Computed values

## Si(111) surface, reconstructed (2×2) with adatoms and rest atoms and initially bare, after adsorbing 5.9 HBr per square nanometre, cell area 1.53 nm²
r2SCAN+rVV10 results
remark: a rebuilt layer, which a real surface needn't reach; this method missed its lab check on level shifts
HOMO level of the slab's upper half relative to vacuum: -5.60 eV
LUMO energy of the top half of the slab with respect to the vacuum level: -4.33 eV

## initially bare anatase TiO2(001), after adsorbing 5.5 HCl per nm², 1.28 nm² cell
r2SCAN+rVV10 results
remark: a rebuilt layer, which a real surface needn't reach; the starting surface has a lower form
HOMO level of the slab's upper half relative to vacuum: -7.95 eV
LUMO energy of the top half of the slab with respect to the vacuum level: -5.35 eV